DFT results

| Formula | Symmetry | Theory | G [GPa] | Elastic modulus [GPa] | experiment |
|---|---|---|---|---|---|
| Cd4MnTeSe4 | I-4 | r2SCAN+rVV10 | 14 | 39 | - |
| ScZr3 | Pm-3m | DFT-r2SCAN | 35 | 91 | - |
| TmFe3Si2 | P6/mmm | DFT-r2SCAN | 96 | 236 | - |
| Sr2NbO4 | Cmce | DFT-r2SCAN | 62 | 161 | - |
| Bi4As2S3 | P-3m1 | r2SCAN+rVV10 | 20 | 52 | - |
| Ga16RhSn7O32 | Cm | DFT-r2SCAN | 30 | 79 | - |
| ScCo3 | Pm-3m | DFT-r2SCAN | 34 | 95 | - |
| LaSb3O9 | Cmcm | r2SCAN+rVV10 | 58 | 154 | - |
| Hg2CdTe2S | Imm2 | r2SCAN+rVV10 | 14 | 38 | - |
| Zr2Si3 | Fmmm | DFT-r2SCAN | 99 | 238 | - |
| NaNiIO6 | P312 | r2SCAN+U | 41 | 102 | - |
| AgCd3 | P-6m2 | r2SCAN+rVV10 | 28 | 74 | - |
| Sr5GeSb2 | Pnma | r2SCAN+rVV10 | 21 | 52 | - |
| Y3MgCu4 | R-3m | DFT-r2SCAN | 29 | 78 | - |
| Cu2HgIn2S5 | C2221 | r2SCAN+rVV10 | 23 | 61 | - |
| CaF2 | Fm-3m | r2SCAN+rVV10 | 45 | 117 | shear modulus 42.5 GPa (fluorite), Young's modulus 114 GPa (single crystal) |
| InSn2Bi | I-42d | r2SCAN+rVV10 | 16 | 43 | - |
| BaS4O13 | C2/c | DFT-r2SCAN | 12 | 31 | - |
| Mn4FeGa | C2/m | DFT-r2SCAN | 70 | 170 | - |
| Sc31ZrAg32 | Im-3m | DFT-PBEsol | 33 | 88 | - |
| Sr8Sb4OF2 | I4/mmm | r2SCAN+rVV10 | 30 | 74 | - |
| TaW | Fd-3m | DFT-r2SCAN | 75 | 205 | - |
| HfCuGa | P63/mmc | DFT-PBEsol | 77 | 195 | - |
| Mg2Mn2Ta2O9 | P-3c1 | DFT-r2SCAN | 67 | 176 | - |